Computed values

With r2SCAN, we obtain for a Ga atom (bonded to 4 O; 3.86 Å from the defect) at interstitial H (charge -1; as a hydroxyl; nearest metals Ga at 2.4 Å, In at 2.6 Å, In at 2.7 Å, In at 3.2 Å and In at 3.2 Å) in amorphous In-Ga-Zn oxide (In:Ga:Zn = 2:2:1) (remark: such values missed their lab check; a learned potential made the glass; metals trap two of the electrons, and in HSE06 such forms are almost never as stable as charge +1; includes a lasting rearrangement of the glass) a quadrupole coupling C_Q of ⁷¹Ga of -15.7 MHz and a field-gradient asymmetry η of 0.54. With LAK on r2SCAN geometries, we obtain for a Ga atom (bonded to 4 O; 3.45 Å from the defect) at interstitial H (charge -1; as a hydroxyl; nearest metals Ga at 2.4 Å, Ga at 2.5 Å, Ga at 2.5 Å, Ga at 2.7 Å and In at 3.3 Å) in amorphous In-Ga-Zn oxide (In:Ga:Zn = 1:3:2) (remark: such values missed their lab check; a learned potential made the glass; it may ionize in a larger cell; metals trap two of the electrons, and in HSE06 such forms are almost never as stable as charge +1) a quadrupole coupling C_Q of ⁷¹Ga of 17.6 MHz. With HSE06 on r2SCAN geometries, we obtain for a Ga atom (bonded to 4 O; 3.43 Å from the defect) at an O vacancy holding one H (charge +1; as H on metal; the missing O was bonded to 1 In, 1 Ga and 1 Zn; nearest metals Zn at 1.8 Å, In at 2.0 Å, Ga at 2.8 Å, Zn at 3.0 Å and Zn at 3.3 Å) in a-InGaZnO4 (low density, 5.24 g/cc) (remark: such values missed their lab check; a learned potential made the glass; the structure isn't a minimum in HSE06) a quadrupole coupling C_Q of ⁷¹Ga of -17.6 MHz. With LAK on r2SCAN geometries, we obtain for a Ga atom (bonded to 4 O; to 5 O without the defect; 3.39 Å from the defect) at interstitial H (charge -1; as H on metal; nearest metals Zn at 1.6 Å, In at 2.1 Å, Ga at 2.7 Å, Zn at 2.8 Å and In at 3.2 Å) in amorphous In-Ga-Zn oxide (In:Ga:Zn = 2:1:1) (remark: such values missed their lab check; a learned potential made the glass; usually not the lowest form at this charge) a quadrupole coupling C_Q of ⁷¹Ga of 23.0 MHz. With r2SCAN with semicore states, we obtain for a Ga atom (bonded to 4 O at 1.81 to 1.94 Å) in amorphous In-Ga-Zn oxide (In:Ga:Zn = 1:1:2) (defect-free, quenched sample 6) (remark: such values missed their lab check; a learned potential made the glass; the sign means little, as η is near 1) a quadrupole coupling C_Q of ⁷¹Ga of 22.4 MHz. With HSE06 on r2SCAN geometries, we obtain for a Ga atom (bonded to 4 O; 3.69 Å from the defect) at an O vacancy holding one H (charge +1; as H on metal; the missing O was bonded to 1 In, 1 Ga and 1 Zn; nearest metals Ga at 1.7 Å, Zn at 1.9 Å, In at 2.9 Å, Zn at 3.5 Å and Ga at 3.5 Å) in amorphous In-Ga-Zn-O (In:Ga:Zn = 1:2:1) (remark: such values missed their lab check; a learned potential made the glass; includes a lasting rearrangement of the glass) a quadrupole coupling C_Q of ⁷¹Ga of 22.9 MHz. With LAK on r2SCAN geometries, we obtain for a Ga atom (bonded to 5 O at 1.89 to 2.03 Å) in amorphous In-Ga-Zn-O (In:Ga:Zn = 2:3:1) (defect-free, quenched sample 2) (remark: such values missed their lab check; a learned potential made the glass; the sign means little, as η is near 1) a quadrupole coupling C_Q of ⁷¹Ga of 13.3 MHz. Calculations on a Ga atom (bonded to 4 O; 3.45 Å from the defect) at interstitial H (charge -1; as H on metal; nearest metals Zn at 1.6 Å, Zn at 1.7 Å, Ga at 2.3 Å, Zn at 2.8 Å and In at 3.1 Å) in amorphous In-Ga-Zn-O (In:Ga:Zn = 1:3:6) with LAK on r2SCAN geometries (remark: such values missed their lab check; a learned potential made the glass; usually not the lowest form at this charge) yield a quadrupole coupling C_Q of ⁷¹Ga of -19.9 MHz. Calculations on a Ga atom (bonded to 5 O; 3.58 Å from the defect) at interstitial H (charge -1; as H on metal; nearest metals Ga at 1.6 Å, Ga at 2.2 Å, Ga at 3.2 Å, Ga at 3.3 Å and In at 3.4 Å) in amorphous In-Ga-Zn-O (In:Ga:Zn = 1:4:1) with HSE06 on r2SCAN geometries (remark: such values missed their lab check; a learned potential made the glass; usually not the lowest form at this charge; includes a lasting rearrangement of the glass) yield a quadrupole coupling C_Q of ⁷¹Ga of -22.8 MHz. Calculations on a Ga atom (bonded to 4 O; 3.93 Å from the defect) at an O vacancy (charge +2; the missing O was bonded to 2 In and 1 Ga; nearest metals In at 2.2 Å, In at 2.2 Å, Ga at 2.3 Å, Ga at 3.5 Å and Ga at 3.5 Å) in amorphous indium gallium oxide with an atomic In:Ga ratio of 1:1 with LAK on r2SCAN geometries (remark: such values missed their lab check; a learned potential made the glass; the sign means little, as η is near 1) yield a quadrupole coupling C_Q of ⁷¹Ga of 6.2 MHz. Calculations on a Ga atom (bonded to 4 O; 3.97 Å from the defect) at an O vacancy holding two H (charge 0; as two H on metals; the missing O was bonded to 3 Ga; nearest metals Ga at 1.9 Å, Ga at 2.0 Å, Ga at 2.4 Å, Ga at 3.3 Å and Ga at 3.4 Å) in amorphous Ga-Zn oxide (Ga:Zn = 2:1) with HSE06 on r2SCAN geometries (remark: such values missed their lab check; a learned potential made the glass) yield a quadrupole coupling C_Q of ⁷¹Ga of -25.4 MHz. With r2SCAN, we obtain for a Ga atom (bonded to 4 O at 1.83 to 1.90 Å) in amorphous Ga2O3 (defect-free, quenched sample 4) (remark: such values missed their lab check; a learned potential made the glass) a quadrupole coupling C_Q of ⁷¹Ga of 13.4 MHz and a field-gradient asymmetry η of 0.59.